Simulation summary

* ZnCd2Te3 in Cc, no. 9, Zn_{Cd}, lattice site 4a (0.0 0.25 0.5), growth environment most favourable for its incorporation: r2SCAN+rVV10 with HSE06 band edges formation energy at the VBM for charge state 0 0.06 eV